Relaxed structures from a DFT study of Ru(dmbd)(CO)3 adsorbed on Ru(10-15) precovered with 11.8 H per nm²

They can include metastable forms and reference structures, such as a clean host or a free molecule. Learned potentials proposed many of the starting structures, and made any amorphous part.

A slab (C9H30O3Ru101), relaxed in rev-vdW-DF2 with the first 50 atoms held:
143
Lattice="14.2115 0 0 -6.4626 11.9131 0 0 0 30" pbc="T T F"
Ru 7.378 0.919 6
Ru 6.086 3.301 6
Ru 4.793 5.684 6
Ru 3.501 8.067 6
Ru 2.208 10.449 6
Ru 0.273 0.148 6.134
Ru -1.02 2.53 6.134
Ru -2.312 4.913 6.134
Ru -3.605 7.296 6.134
Ru -4.897 9.678 6.134
Ru 4.793 1.058 6.803
Ru 3.501 3.441 6.803
Ru 2.208 5.824 6.803
Ru 0.916 8.206 6.803
Ru -0.377 10.589 6.803
Ru 11.899 0.287 6.937
Ru 10.607 2.67 6.937
Ru 9.314 5.053 6.937
Ru 8.022 7.435 6.937
Ru 6.729 9.818 6.937
Ru 2.208 1.198 7.607
Ru 0.916 3.581 7.607
Ru -0.377 5.963 7.607
Ru -1.669 8.346 7.607
Ru -2.962 10.729 7.607
Ru 9.314 0.427 7.741
Ru 8.022 2.81 7.741
Ru 6.729 5.192 7.741
Ru 5.437 7.575 7.741
Ru 4.144 9.957 7.741
Ru -0.377 1.338 8.411
Ru -1.669 3.72 8.411
Ru -2.962 6.103 8.411
Ru -4.254 8.485 8.411
Ru -5.547 10.868 8.411
Ru 6.729 0.567 8.544
Ru 5.437 2.949 8.544
Ru 4.144 5.332 8.544
Ru 2.852 7.714 8.544
Ru 1.559 10.097 8.544
Ru 11.25 1.477 9.214
Ru 9.957 3.86 9.214
Ru 8.665 6.242 9.214
Ru 7.372 8.625 9.214
Ru 6.08 11.008 9.214
Ru 4.144 0.706 9.348
Ru 2.852 3.089 9.348
Ru 1.559 5.471 9.348
Ru 0.267 7.854 9.348
Ru -1.026 10.237 9.348
Ru 8.667 1.618 10.019
Ru 7.371 4.002 10.021
Ru 6.081 6.38 10.021
Ru 4.789 8.766 10.019
Ru 3.496 11.149 10.021
Ru 1.564 0.846 10.119
Ru 0.27 3.23 10.119
Ru -1.023 5.616 10.117
Ru -2.319 7.992 10.111
Ru -3.604 10.373 10.116
Ru 6.067 1.75 10.767
Ru 4.773 4.132 10.767
Ru 3.482 6.515 10.767
Ru 2.188 8.898 10.77
Ru 0.896 11.28 10.77
Ru 13.171 0.98 10.948
Ru 11.879 3.36 10.949
Ru 10.581 5.739 10.94
Ru 9.286 8.125 10.939
Ru 8 10.511 10.947
Ru 3.486 1.894 11.62
Ru 2.195 4.275 11.62
Ru 0.908 6.655 11.621
Ru -0.379 9.048 11.637
Ru -1.684 11.43 11.621
Ru 10.583 1.118 11.733
Ru 9.284 3.499 11.732
Ru 8.002 5.882 11.724
Ru 6.703 8.257 11.733
Ru 5.415 10.645 11.733
Ru 0.887 2.027 12.376
Ru -0.398 4.413 12.378
Ru -1.727 6.77 12.376
Ru -3.02 9.16 12.375
Ru -4.274 11.558 12.376
Ru 7.962 1.235 12.509
Ru 6.665 3.619 12.511
Ru 5.375 5.998 12.511
Ru 4.085 8.385 12.509
Ru 2.799 10.77 12.51
Ru 12.567 2.195 13.149
Ru 11.271 4.59 13.145
Ru 9.986 6.961 13.148
H -1.376 8.503 13.097
Ru 8.7 9.329 13.143
Ru 7.397 11.725 13.146
H 9.594 0.581 13.244
H 8.293 2.96 13.244
H 6.999 5.34 13.241
H 5.709 7.724 13.245
H 4.425 10.11 13.245
Ru 5.442 1.411 13.285
Ru 4.147 3.791 13.285
Ru 2.858 6.174 13.285
Ru 1.592 8.558 13.291
Ru 0.287 10.963 13.292
H 1.286 0.684 13.633
H -0.021 3.08 13.646
H -1.343 5.462 13.67
H -3.911 10.192 13.671
H 7.478 10.219 14.148
H 12.63 0.683 14.153
H 11.363 3.081 14.163
H 10.1 5.48 14.193
H 8.813 7.866 14.199
H 6.046 0.213 14.481
H 4.722 2.561 14.47
H 3.436 4.947 14.47
H 2.189 7.34 14.481
H 0.971 9.779 14.467
H 0.35 1.031 16.067
H 2.027 0.512 16.337
H 6.727 11.401 16.521
C 1.209 1.133 16.744
H 1.548 2.178 16.718
H 7.666 9.973 17
C 7.016 10.781 17.381
H 6.111 10.309 17.786
O -0.88 4.206 17.996
C 0.902 0.703 18.151
C 7.739 11.552 18.451
C -0.841 3.201 18.563
O 10.493 0.903 19.073
H 2.054 2.289 19.062
C 11.612 1.148 19.218
C 1.481 1.385 19.279
Ru -0.727 1.498 19.442
C 7.506 11.289 19.849
H 1.854 0.819 20.134
H 6.702 10.588 20.085
H -5.872 11.257 20.552
C -0.755 2.073 21.272
O -0.717 2.385 22.381
